r2SCAN+rVV10 run on CdInSbTe in R3m finished: mass per unit volume = 5.70 g/cc, decomposition energy (negative if stable) = 18 meV/atom, cohesive energy = 2.64 eV/atom
r²SCAN run on AlTiO₃I in R3̄ finished: mass per unit volume = 3.38 g/cc, cohesive energy = 5.77 eV/atom
r²SCAN run on Fe₃InN in Pm3̄m finished: mass per unit volume = 8.12 g/cc, decomposition energy (negative if stable) = 86 meV/atom, cohesive energy = 4.22 eV/atom, density of states at the Fermi level = 0.17 per eV per atom
r²SCAN run on ordered Ta₀.₅Nb₀.₅Tc in Fm3̄m finished: mass per unit volume = 12.20 g/cc, decomposition energy (negative if stable) = 1 meV/atom, cohesive energy = 7.23 eV/atom, density of states at the Fermi level = 0.28 per eV per atom
r²SCAN run on BaLuZn₂Ge₂ in P3̄m1 finished: mass per unit volume = 7.09 g/cc, cohesive energy = 3.44 eV/atom, density of states at the Fermi level = 0.559 per eV per atom
PBE run on LiSr₂Sn₃ in Pmmn finished: mass per unit volume = 4.91 g/cc, decomposition energy (negative if stable) = 2 meV/atom, cohesive energy = 2.96 eV/atom, density of states at the Fermi level = 0.34 per eV per atom
r²SCAN run on Y₃Ge₃Si₂ in P6̄2m finished: mass per unit volume = 5.38 g/cc, decomposition energy (negative if stable) = 6 meV/atom, cohesive energy = 4.91 eV/atom, density of states at the Fermi level = 0.48 per eV per atom
r²SCAN run on NaThMnH₆ in F4̄3m finished: mass per unit volume = 6.18 g/cc, decomposition energy (negative if stable) = -66 meV/atom, cohesive energy = 3.14 eV/atom
r²SCAN run on Ca₄AsCl₅ in R3̄m finished: mass per unit volume = 2.50 g/cc, decomposition energy (negative if stable) = 5 meV/atom, cohesive energy = 4.21 eV/atom
r2SCAN+rVV10 run on TlSiH2Br in P21/m finished: mass per unit volume = 4.56 g/cc, decomposition energy (negative if stable) = 64 meV/atom, cohesive energy = 2.98 eV/atom
r2SCAN+rVV10 run on PbF2 in Fm-3m finished: mass per unit volume = 7.96 g/cc, decomposition energy (negative if stable) = 13 meV/atom, cohesive energy = 4.20 eV/atom; vs experiment: density = 7.762 g/cm³ (CaF2 type, powder, 310 K, X-ray diffraction); PbF2 (phase not stated): cohesive energy = 3.51 eV per atom (heats of formation)
r2SCAN+rVV10 run on Pd₂TeCl₂ in C2/c finished: mass per unit volume = 5.82 g/cc, decomposition energy (negative if stable) = 21 meV/atom, cohesive energy = 3.38 eV/atom
r²SCAN run on CaOs₃B₂ in P6/mmm finished: mass per unit volume = 13.15 g/cc, cohesive energy = 6.61 eV/atom, density of states at the Fermi level = 0.787 per eV per atom
r²SCAN run on Mg₂Pt in I4/mcm finished: mass per unit volume = 7.18 g/cc, decomposition energy (negative if stable) = -33 meV/atom, density of states at the Fermi level = 0.23 per eV per atom
r²SCAN run on YFeNiPt₃ in P6̄m2 finished: mass per unit volume = 13.05 g/cc, cohesive energy = 5.68 eV/atom, density of states at the Fermi level = 0.662 per eV per atom
LDA run on Tl6Si2O7 in R-3 finished: mass per unit volume = 7.45 g/cc